Calculated properties

Compound; Case; Theory; Remark; Result
amorphous oxide of In and Ga in the atomic ratio 1:5; "O atom (bonded to 3 Ga; 2.98 Å from the defect) at an O vacancy (charge 0; the missing O was bonded to 3 Ga; nearest metals Ga at 1.5 Å, Ga at 1.6 Å, Ga at 2.3 Å, In at 3.5 Å and Ga at 3.7 Å)"; HSE06 on r2SCAN geometries; "such values missed their lab check; a learned potential made the glass"; ¹⁷O quadrupolar coupling constant C_Q 5.92 MHz
amorphous oxide of In and Zn in the atomic ratio 1:3; "O atom (bonded to 1 In and 3 Zn; 2.41 Å from the defect) at interstitial H (charge -1; as H on metal; nearest metals Zn at 1.6 Å, Zn at 1.7 Å, In at 3.0 Å, Zn at 3.0 Å and In at 3.1 Å)"; HSE06 on r2SCAN geometries; "such values missed their lab check; a learned potential made the glass; the structure isn't a minimum in HSE06; usually not the lowest form at this charge"; ¹⁷O quadrupolar coupling constant C_Q -3.10 MHz
low-density amorphous structure of InGaZnO4 at 4.75 grams per cubic centimetre; "O atom (bonded to 1 In, 1 Ga and 1 Zn; to 2 In, 1 Ga and 1 Zn without the defect; 2.24 Å from the defect) at an O vacancy (charge +2; the missing O was bonded to 1 In, 1 Ga and 2 Zn; nearest metals Zn at 1.9 Å, Ga at 2.2 Å, In at 2.6 Å, Zn at 2.7 Å and Zn at 3.0 Å)"; HSE06 on r2SCAN geometries; "such values missed their lab check; a learned potential made the glass; includes a lasting rearrangement of the glass"; ¹⁷O quadrupolar coupling constant C_Q 5.34 MHz
amorphous 1:3:6 indium-gallium-zinc oxide; "O atom (bonded to 4 Zn; 2.89 Å from the defect) at an O vacancy holding one H (charge +1; as H on metal; the missing O was bonded to 1 In, 1 Ga and 2 Zn; nearest metals Zn at 1.9 Å, Zn at 2.0 Å, Ga at 2.4 Å, In at 2.4 Å and Zn at 2.9 Å)"; HSE06 on r2SCAN geometries; "such values missed their lab check; a learned potential made the glass"; ¹⁷O quadrupolar coupling constant C_Q 1.76 MHz
amorphous 5:1:6 indium-gallium-zinc oxide; "O atom (bonded to 1 In and 3 Zn; 2.84 Å from the defect) at an O vacancy holding two H (charge 0; as two H on metals; the missing O was bonded to 4 Zn; nearest metals Zn at 1.9 Å, Zn at 1.9 Å, Zn at 1.9 Å, Zn at 2.2 Å and Ga at 3.5 Å)"; DFT-r2SCAN; "such values missed their lab check; a learned potential made the glass"; "¹⁷O quadrupolar coupling constant C_Q 2.07 MHz; EFG asymmetry parameter η 0.60"
amorphous oxide of In and Zn in the atomic ratio 2:1; O atom (bonded to 2 In and 2 Zn at 2.04 to 2.24 Å), defect-free, quenched sample 7; DFT-r2SCAN; "such values missed their lab check; a learned potential made the glass"; "¹⁷O quadrupolar coupling constant C_Q 1.82 MHz; EFG asymmetry parameter η 0.77"
amorphous Ga2O3; O atom (bonded to 3 Ga at 1.81 to 1.99 Å), defect-free, quenched sample 8; HSE06 on r2SCAN geometries; "such values missed their lab check; a learned potential made the glass"; ¹⁷O quadrupolar coupling constant C_Q 3.67 MHz
amorphous In-Ga-Zn oxide (In:Ga:Zn = 4:1:1); O atom (bonded to 2 In and 1 Ga at 1.82 to 2.22 Å), defect-free, quenched sample 7; DFT-r2SCAN; "such values missed their lab check; a learned potential made the glass"; "¹⁷O quadrupolar coupling constant C_Q 4.69 MHz; EFG asymmetry parameter η 0.39"
amorphous 3:2:1 indium-gallium-zinc oxide; O atom (bonded to 2 In, 1 Ga and 1 Zn at 1.94 to 2.53 Å), defect-free, quenched sample 7; DFT-r2SCAN; "such values missed their lab check; a learned potential made the glass"; "¹⁷O quadrupolar coupling constant C_Q 3.22 MHz; EFG asymmetry parameter η 0.49"
amorphous 1:2:1 indium-gallium-zinc oxide; "O atom (bonded to 2 In and 2 Zn; 3.32 Å from the defect) at an O vacancy (charge 0; the missing O was bonded to 1 In and 2 Ga; nearest metals Ga at 1.5 Å, Ga at 1.8 Å, In at 2.9 Å, In at 2.9 Å and Zn at 3.2 Å)"; HSE06 on r2SCAN geometries; "such values missed their lab check; a learned potential made the glass"; ¹⁷O quadrupolar coupling constant C_Q -2.37 MHz
amorphous oxide of In and Ga in the atomic ratio 1:1; "O atom (bonded to 1 In and 2 Ga; 3.76 Å from the defect) at interstitial H (charge +1; as a hydroxyl; nearest metals Ga at 2.4 Å, Ga at 2.7 Å, In at 2.8 Å, In at 2.8 Å and In at 2.8 Å)"; HSE06 on r2SCAN geometries; "such values missed their lab check; a learned potential made the glass"; ¹⁷O quadrupolar coupling constant C_Q 5.18 MHz
amorphous 3:1:1 indium-gallium-zinc oxide; "O atom (of a hydroxyl; neighbours In at 2.23 Å (which has 6 O), In at 2.24 Å (6 O), Zn at 2.34 Å (6 O); H at 0.974 Å; 0.97 Å from the defect) at interstitial H (charge +1; as a hydroxyl; nearest metals In at 2.4 Å, Zn at 2.5 Å, Zn at 2.6 Å, In at 2.6 Å and In at 2.6 Å)"; DFT-r2SCAN; "such values missed their lab check; a learned potential made the glass"; "¹⁷O quadrupolar coupling constant C_Q -5.79 MHz; EFG asymmetry parameter η 0.16"
amorphous 2:1:3 indium-gallium-zinc oxide; "O atom (bonded to 2 In and 1 Zn; 3.43 Å from the defect) at an O vacancy holding two H (charge 0; as two H on metals; the missing O was bonded to 1 Ga and 3 Zn; nearest metals Zn at 1.9 Å, Zn at 2.0 Å, Zn at 2.5 Å, Ga at 3.2 Å and Zn at 3.3 Å)"; DFT-r2SCAN; "such values missed their lab check; a learned potential made the glass"; "¹⁷O quadrupolar coupling constant C_Q -3.95 MHz; EFG asymmetry parameter η 0.48"
amorphous oxide of In and Zn in the atomic ratio 1:2; "O atom (bonded to 3 In and 1 Zn; 3.78 Å from the defect) at an O vacancy (charge +2; the missing O was bonded to 2 In and 2 Zn; nearest metals Zn at 2.1 Å, Zn at 2.3 Å, In at 2.4 Å, In at 2.4 Å and Zn at 2.8 Å)"; HSE06 on r2SCAN geometries; "such values missed their lab check; a learned potential made the glass; includes a lasting rearrangement of the glass; the sign means little, as η is near 1"; ¹⁷O quadrupolar coupling constant C_Q -2.84 MHz
amorphous oxide of Ga and Zn in the atomic ratio 5:1; "O atom (bonded to 1 Ga and 2 Zn; to 2 Ga and 2 Zn without the defect; 2.65 Å from the defect) at an O vacancy (charge +2; the missing O was bonded to 3 Ga and 1 Zn; nearest metals Ga at 1.9 Å, Ga at 2.3 Å, Zn at 2.5 Å, Ga at 2.8 Å and Ga at 3.0 Å)"; DFT-r2SCAN; "such values missed their lab check; a learned potential made the glass; includes a lasting rearrangement of the glass"; "¹⁷O quadrupolar coupling constant C_Q 5.44 MHz; EFG asymmetry parameter η 0.69"
amorphous oxide of Ga and Zn in the atomic ratio 1:1; O atom (bonded to 1 Ga and 3 Zn at 1.84 to 2.32 Å), defect-free, quenched sample 4; HSE06 on r2SCAN geometries; "such values missed their lab check; a learned potential made the glass"; ¹⁷O quadrupolar coupling constant C_Q 3.86 MHz
amorphous oxide of In and Zn in the atomic ratio 5:1; O atom (bonded to 4 In at 2.07 to 2.40 Å), defect-free, quenched sample 5; HSE06 on r2SCAN geometries; "such values missed their lab check; a learned potential made the glass"; ¹⁷O quadrupolar coupling constant C_Q 2.02 MHz
amorphous 1:1:4 indium-gallium-zinc oxide; "O atom (bonded to 1 In, 1 Ga and 2 Zn; 2.95 Å from the defect) at an O vacancy holding one H (charge +1; as H on metal; the missing O was bonded to 1 In, 1 Ga and 2 Zn; nearest metals Ga at 1.8 Å, Zn at 2.0 Å, In at 2.5 Å, Zn at 2.6 Å and Ga at 3.2 Å)"; DFT-r2SCAN; "such values missed their lab check; a learned potential made the glass"; "¹⁷O quadrupolar coupling constant C_Q -2.58 MHz; EFG asymmetry parameter η 0.57"
amorphous In-Zn oxide (In:Zn = 1:5); "O atom (bonded to 4 Zn; 3.56 Å from the defect) at an O vacancy (charge 0; the missing O was bonded to 1 In and 3 Zn; nearest metals Zn at 1.5 Å, Zn at 2.0 Å, Zn at 2.4 Å, In at 2.5 Å and Zn at 3.1 Å)"; DFT-r2SCAN; "such values missed their lab check; a learned potential made the glass"; "¹⁷O quadrupolar coupling constant C_Q -1.60 MHz; EFG asymmetry parameter η 0.80"
amorphous 10:1:1 indium-gallium-zinc oxide; O atom (bonded to 3 In and 1 Zn at 2.01 to 2.20 Å), defect-free, quenched sample 6; DFT-r2SCAN; "such values missed their lab check; a learned potential made the glass"; "¹⁷O quadrupolar coupling constant C_Q 4.91 MHz; EFG asymmetry parameter η 0.14"
amorphous oxide of In and Ga in the atomic ratio 1:2; O atom (bonded to 1 In and 2 Ga at 1.82 to 2.12 Å), defect-free, quenched sample 8; DFT-r2SCAN; "such values missed their lab check; a learned potential made the glass"; "¹⁷O quadrupolar coupling constant C_Q 5.01 MHz; EFG asymmetry parameter η 0.45"
amorphous In-Ga-Zn oxide (In:Ga:Zn = 2:1:1); "O atom (bonded to 3 In and 1 Ga; 2.56 Å from the defect) at an O vacancy (charge +2; the missing O was bonded to 3 In and 1 Ga; nearest metals In at 2.2 Å, In at 2.3 Å, Ga at 2.4 Å, In at 2.5 Å and In at 3.3 Å)"; HSE06 on r2SCAN geometries; "such values missed their lab check; a learned potential made the glass"; ¹⁷O quadrupolar coupling constant C_Q 3.42 MHz
amorphous 1:4:1 indium-gallium-zinc oxide; "O atom (bonded to 2 In, 1 Ga and 1 Zn; 2.46 Å from the defect) at interstitial H (charge +1; as a hydroxyl; nearest metals Zn at 2.4 Å, In at 2.7 Å, In at 2.8 Å, Zn at 2.9 Å and Ga at 3.2 Å)"; LAK on r2SCAN geometries; "such values missed their lab check; a learned potential made the glass"; ¹⁷O quadrupolar coupling constant C_Q -2.68 MHz
amorphous oxide of Ga and Zn in the atomic ratio 1:2; "O atom (bonded to 1 Ga and 3 Zn; 2.63 Å from the defect) at interstitial H (charge -1; as H on metal; nearest metals Zn at 1.7 Å, Zn at 1.7 Å, Zn at 2.6 Å, Ga at 2.7 Å and Zn at 2.7 Å)"; LAK on r2SCAN geometries; "such values missed their lab check; a learned potential made the glass; usually not the lowest form at this charge; the sign means little, as η is near 1"; ¹⁷O quadrupolar coupling constant C_Q -1.93 MHz
amorphous In-Ga-Zn oxide (In:Ga:Zn = 2:3:1); "O atom (bonded to 2 Ga and 1 Zn; 3.65 Å from the defect) at an O vacancy holding two H (charge 0; as two H on metals; the missing O was bonded to 2 In and 1 Ga; nearest metals Ga at 1.8 Å, In at 2.1 Å, In at 2.5 Å, Ga at 3.0 Å and Zn at 3.0 Å)"; HSE06 on r2SCAN geometries; "such values missed their lab check; a learned potential made the glass"; ¹⁷O quadrupolar coupling constant C_Q 3.87 MHz
amorphous 2:1:2 indium-gallium-zinc oxide; "O atom (bonded to 2 Ga and 1 Zn; 3.01 Å from the defect) at interstitial H (charge -1; as H on metal; nearest metals Zn at 1.6 Å, In at 1.9 Å, Ga at 3.4 Å, Zn at 3.5 Å and Zn at 3.5 Å)"; DFT-r2SCAN; "such values missed their lab check; a learned potential made the glass; usually not the lowest form at this charge"; "¹⁷O quadrupolar coupling constant C_Q 4.82 MHz; EFG asymmetry parameter η 0.42"
amorphous In-Ga oxide (In:Ga = 2:1); O atom (bonded to 3 In at 2.04 to 2.14 Å), defect-free, quenched sample 6; DFT-r2SCAN; "such values missed their lab check; a learned potential made the glass"; "¹⁷O quadrupolar coupling constant C_Q 5.94 MHz; EFG asymmetry parameter η 0.55"
amorphous oxide of In and Zn in the atomic ratio 1:1; "O atom (bonded to 3 In and 1 Zn; 2.49 Å from the defect) at interstitial H (charge -1; as a hydroxyl; nearest metals In at 2.5 Å, In at 2.7 Å, In at 2.8 Å, In at 2.8 Å and In at 3.1 Å)"; LAK on r2SCAN geometries; "such values missed their lab check; a learned potential made the glass; it may ionize in a larger cell; metals trap two of the electrons, and in HSE06 such forms are almost never as stable as charge +1"; ¹⁷O quadrupolar coupling constant C_Q -1.66 MHz
amorphous 2:2:1 indium-gallium-zinc oxide; "O atom (bonded to 2 In and 1 Ga; 2.66 Å from the defect) at interstitial H (charge -1; as a hydroxyl; nearest metals In at 2.6 Å, Ga at 2.7 Å, In at 2.8 Å, Ga at 2.8 Å and In at 2.8 Å)"; DFT-r2SCAN; "such values missed their lab check; a learned potential made the glass; metals trap two of the electrons, and in HSE06 such forms are almost never as stable as charge +1; includes a lasting rearrangement of the glass"; "¹⁷O quadrupolar coupling constant C_Q -4.00 MHz; EFG asymmetry parameter η 0.82"
amorphous 1:3:2 indium-gallium-zinc oxide; "O atom (bonded to 2 Ga and 1 Zn; 2.76 Å from the defect) (the lower in coupling of 2 such) at an O vacancy (charge 0; the missing O was bonded to 1 In and 2 Ga; nearest metals Ga at 1.6 Å, Ga at 1.8 Å, In at 2.5 Å, Ga at 3.0 Å and Zn at 3.2 Å)"; HSE06 on r2SCAN geometries; "such values missed their lab check; a learned potential made the glass"; ¹⁷O quadrupolar coupling constant C_Q 4.71 MHz